## titanium diboride (TiB₂) (space group P6/mmm), Zn dissolved, Δμi ≤ 0 and vacancy E_f ≥ 0 as the only bounds on the rich limits, no limits from other compounds
optB86b-vdW on r2SCAN geometries results
remark: the same calculation in r2SCAN missed its lab check; may not be converged with the cell's size; this route is in doubt
equilibrium activation energy Q for diffusion via Ti vacancies in the Ti-rich limit, measured from its lowest-energy site: 12.88 eV
equilibrium Ea for Ti-vacancy-assisted diffusion from the ground-state site, B-rich: 7.07 eV

## titanium disilicide (TiSi₂) (space group Cmcm), Cr dissolved, Δμi ≤ 0 and vacancy E_f ≥ 0 as the only bounds on the rich limits, no limits from other compounds
RPBE on r2SCAN geometries results
remark: the same calculation in r2SCAN missed its lab check; this route is in doubt
equilibrium activation energy Q for diffusion via Ti vacancies in the Ti-rich limit, measured from its lowest-energy site: 8.06 eV
equilibrium Ea for Ti-vacancy-assisted diffusion from the ground-state site, Si-rich: 5.32 eV